We ran LDA on r²SCAN+rVV10 geometries on a free-standing rutile (P42/mnm) GeO2(110) slab with 6 cation layers (2×1 cell, bare, doped with 2 Sc for Ge and 1 O vacancy per 36 Å² cell, dopants in the middle layers) (remark: not checked against measurements) and found that its solution energy (taking up bixbyite Sc2O3 and giving off rutile GeO2) is 1.572 eV per Sc and its magnitude of the change on doping in the vacuum-level step is 0.66 eV.